DFT results

compound	space group	functional	E_f [eV per atom]
monoclinic YCu2O4	C2/c, No. 15	DFT-HSE06	-1.7
orthorhombic Sc2HfNi4Ge2Si2	Immm, No. 71	DFT-r2SCAN	-0.8
trigonal AgTi3Se6	P-31m, No. 162	DFT-r2SCAN	-1.1
triclinic lithium bicarbonate (LiHCO3)	P-1, No. 2	r2SCAN+rVV10	-1.7
rhombohedral Au5Zn	R32, No. 155	DFT-r2SCAN	-0.1
monoclinic PdBi3	P2/c, No. 13	DFT-r2SCAN	-0.1
triclinic EuIn15Te7Se16I	P1, No. 1	r2SCANh	-0.7
Co3Ga7	Im-3m	DFT-r2SCAN	-0.1